DFT results

With r2SCAN, we obtain for CeAc2UN4 (P2/m) a heat of formation of -1.48 eV atom⁻¹. Calculations on double perovskite Sm2CoMnO6 with r2SCAN+U yield a TC (4f magnetic moments excluded) of 173 K, a mean-field ordering temperature excluding 4f moments of 256 K, a Weiss constant θ without 4f-electron moments of 256 K, a magnon band width of 92 meV, a spin stiffness D of 93 meV Å² and an exchange stiffness of 2.0 pJ/m. Calculations on Ag7Zn2Ga3 (P2/m) with r2SCAN yield an abs. cross section per particle volume (small sphere in water, 400–700 nm) of 12 μm²/μm³ and an abs. cross section per particle volume (small sphere in water, 700–1350 nm) of 2.0 μm²/μm³. With r2SCAN+rVV10, we obtain for C6H4N2O4 (P21/c) a bulk modulus B0 of 16 GPa. Calculations on monoclinic CsSnCl3 with r2SCAN+rVV10 yield a shortest Sn–Cl bond length of 2.51 Å and a shortest Cs–Cl bond length of 3.41 Å. Calculations on BaCuTeO6 (P312) with r2SCAN shifted to the HSE06 gap yield a static refractive index n(0) of 2.40, an ε∞ of 5.76, an optical constant n at 589 nm of 2.93, an optical anisotropy Δn in the long-wavelength limit of 0.430, a double refraction for 589 nm light of 0.901 and a direct optical absorption onset E_onset at 1 μm⁻¹ of 1.74 eV. Calculations on Cm(OH)2Br (P21/m) with r2SCAN yield a heat of formation of -2.09 eV atom⁻¹. Calculations on BiSbBr6 (C2) with r2SCAN + spin-orbit coupling yield a spin-orbit-induced spin splitting in the valence band of 7 meV, a valence-band spin-splitting strength αv of 0.09 eV Å, a conduction-band spin splitting Δc of 21 meV and a conduction band spin splitting parameter αc of 0.18 eV Å.